Simulation summary

Q: What does r²SCAN give for Ca4Pd7Au6 in Im-3m?
A: The electron occupation of the 4d subshell per palladium atom is 9.5, the DOS-weighted average of E − EF over occupied Pd 4d states is -2.61 eV, the electron occupation of the 5d subshell per gold atom is 9.8 and the DOS-weighted average of E − EF over occupied Au 5d states is -4.58 eV.

Q: What does r²SCAN give for Mn2Ru3Al in Cmmm?
A: The first-neighbor distance r(Mn–Ru) is 2.57 Å and the first-neighbor distance r(Ru–Al) is 2.59 Å.